Calculated properties

With ωB97M-V//r2SCAN+rVV10 with a CCSD(T) cluster correction, we obtain for the reaction Ge2H6(g) + H* → GeH3* + GeH4(g) (exchange with a surface group; the molecule's Ge atom gives one of its own H atoms to the leaving group, and takes the surface's) at a surface Si atom on H-terminated Si(001)-(2×1) under −1.5% biaxial strain (A = 2.29 nm² per surface cell) (remark: not checked against measurements) an energy barrier measured from the adsorbed state of 1.93 eV, an energy of the transition state above the separated reactants of 1.49 eV, a reverse barrier height with respect to the products in their adsorbed state of 1.86 eV and an energetic span of the reaction path, desorption included (largest rise from any state to a later one) of 1.93 eV.